Simulation summary

Calculations on Zn3Ba3N4 (space group Pmmm, No. 47) with r²SCAN yield an average volume per atom of 20.2 Å³ per atom.

Calculations on AgCu5Co4La2 (space group Cmmm, No. 65) with PBEsol+DMFT at 600 K with a fixed double counting, paramagnetic yield a PM-state E_gap (DMFT) of 0.0 eV, a DMFT quasiparticle mass enhancement m*/mb of 2.06, a γ_DMFT per f.u. of 88.9 mJ/(mol K²), a maximum DMFT instantaneous local moment √⟨m_z²⟩ of 1.63 μB and a largest long-lived local moment of the paramagnet along a single axis from dynamical mean-field theory of 0.83 μB.

With GGA-PBEsol, we obtain for GaNi (space group P2_13, No. 198) a K0 of 166 GPa.

With r2SCAN+rVV10, we obtain for the Bi2Mn (0001) surface (space group P-3m1, No. 164) a work function Φ of 4.64 eV.